[r2SCAN+U+rVV10] monoclinic TlBaMnCl5 (space group C2/c): barycentre of the filled part of the Mn 3d band referenced to the valence band edge Ev = -2.39 eV, number of electrons in occupied 3p states per Cl atom = 5.7, barycentre of the filled part of the Cl 3p band referenced to the valence band edge Ev = -1.66 eV
[r2SCAN+rVV10] monoclinic SrPd2Bi3 (space group C2/m): spectral width of the indefinite-permittivity range = 0.00 eV, mean imaginary part of the interband dielectric function from 800 to 2500 nm = 47
[r²SCAN] tetragonal Ti5Ru4Ir (space group P4/mmm): bulk resistivity times mean free path along the axis where the product is largest = 21.2 ×10⁻¹⁶ Ω m², degree of spin polarization of the current = 6 %
[r²SCAN] hexagonal CsZn3F9 (space group P6/mmm): distance between the nearest zinc and fluorine atoms = 1.93 Å, distance between the nearest cesium and fluorine atoms = 3.25 Å
[r²SCAN] Er3CrS6 (space group Pnnm): distance between the nearest chromium and sulfur atoms = 2.34 Å, distance between the nearest erbium and sulfur atoms = 2.68 Å
[r2SCAN+rVV10] monoclinic C6H3N5 (space group P21/c): formation energy = 0.25 eV atom⁻¹
[r2SCAN+rVV10] monoclinic In3Bi2 (space group C2/c): zz component of the Bi electric-field-gradient tensor in its principal axis system = -20.4 ×10²¹ V/m², bismuth electric field gradient (EFG) asymmetry parameter = 0.54, abs(CQ) for Bi = 208 MHz, frequency of the uppermost Bi NQR line = 33.9 MHz
[r²SCAN] Pd3InSn2 (space group P21/m): average net Bader charge per Pd atom = -0.61 e, average net Bader charge per In atom = 0.62 e, average net Bader charge per Sn atom = 0.61 e
[r²SCAN] tetragonal Mg8Zn (space group I4/mmm): absorption cross section per particle volume (C_abs/V) for a small sphere immersed in water, 400 to 700 nm = 4.2 μm²/μm³, absorption cross section per particle volume (C_abs/V) for a small sphere immersed in water, 700 to 1350 nm = 1.1 μm²/μm³
[r²SCAN] hexagonal Zr5Sn4 (space group P63/mcm): average volume of zirconium atoms by Bader partitioning = 17.3 Å³, average volume of tin atoms by Bader partitioning = 28.6 Å³
[r²SCAN] hexagonal Zr3NiRu2Ga3 (space group P-62m), 99Ru Mössbauer spectrum: isomer shift at Ru nuclei with respect to a metallic Ru absorber = 0.02 mm/s, quadrupolar coupling constant at the Ru nucleus = 0.76 mm/s, zz component of the Ru electric-field-gradient tensor in its principal axis system = 9.85 ×10²¹ V/m², ruthenium electric field gradient (EFG) asymmetry parameter = 0.00
[r²SCAN] tetragonal InSn4S5 (space group I4/m): ε1 at 633 nm = 13, dielectric loss factor ε″ at 633 nm wavelength = 20
[r²SCAN] orthorhombic Zr5Ga2Sb2 (space group Cmce): Zr 4d projected DOS at the Fermi level (states/eV per Zr atom) = 1.07, Ga 4s projected DOS at the Fermi level (states/eV per Ga atom) = 0.010, Ga 4p projected DOS at the Fermi level (states/eV per Ga atom) = 0.13, Sb 5s projected DOS at the Fermi level (states/eV per Sb atom) = 0.012, Sb 5p projected DOS at the Fermi level (states/eV per Sb atom) = 0.13
[r²SCAN] orthorhombic Ca2NiRuSn4 (space group Amm2): dip position in the reflection spectrum = 640 nm, reflectivity at the bottom of the spectral dip = 44 %
[r²SCAN] tetragonal Cu5Si (space group P4/mmm): number of electrons in occupied 3d states per Cu atom = 9.8, Cu 3d-band center vs. EF (occupied states) = -3.33 eV, number of electrons in occupied 3p states per Si atom = 3.2, Si 3p-band center vs. EF (occupied states) = -5.48 eV
[r2SCAN+rVV10] orthorhombic NaMnPaSe4 (space group Imma): electron effective mass = 13.00 mₑ